| crystal | symmetry | case | functional | result |
|---|---|---|---|---|
| LuCo2B2 | I4/mmm | - | phonons alone in r2SCAN, at 300 K | electronic mean free path ℓ at T = 300 K calculated with r²SCAN 10.5 nm |
| Ag$_3$PtBa | I4mm, tetragonal | - | linear response in PBEsol | λ$_{ep}$ 0.22 |
| NaHCl$_2$ | C2/m, monoclinic | - | r2SCAN+rVV10 | average volume per atom 21.3 A^3/atom |
| ZnP$_5$S$_3$ | P$\bar{1}$, triclinic | gap: HSE06, wavelength: 589, thickness: 500 | r2SCAN+rVV10 with independent particles and HSE06's gap | spread in the absorption edge across light polarizations 1.24 eV; linear absorption coefficient at a wavelength of 589 nm 4.43 per μm; theoretical maximum solar cell efficiency for a film 500 nm thick 30.2 %; ε$_∞$ (IPA) 8.00 |